Computed values

* antipolar o-Hf0.5Zr0.5O2 (Pbca) with 9.38% of cation sites occupied by Sc and 9.38% by V, stress-free, Hf13Zr13Sc3V3O64 SQS supercell, one configuration: r2SCAN+rVV10 ECN(V) 5.1, d_mean(V), bond length 1.896 Å, ECN(O) 3.3, d_mean(O), bond length 2.099 Å